Computed values

Al₂ZnLa₈ [#71]
functional: DFT (r2SCAN)
spectral reflectance R(λ) at 450 nm: 66 %
spectral reflectance R(λ) at 550 nm: 68 %
spectral reflectance R(λ) at 633 nm: 69 %
spectral reflectance R(λ) at 650 nm: 69 %